hexagonal chromium diarsenide (P-6m2)
functional: vdW-DF3-opt1
arithmetic mean of the Voigt and Reuss shear moduli: 50.74 GPa
VRH-averaged elastic modulus E: 131.2 GPa
C11: 142.2 GPa
C12: 75.36 GPa
C13: 62.56 GPa
C33: 305.8 GPa

orthorhombic intermetallic TaW5Mo (Fmm2), -4.5% biaxial strain in (001), no Poisson relaxation
functional: HSE06
DOS near EF (about ±0.2 eV): 0.318 states/eV per atom
elastic strain energy: 158.5 meV per atom
direction-averaged in-plane stress σip (positive for tension): -39.65 GPa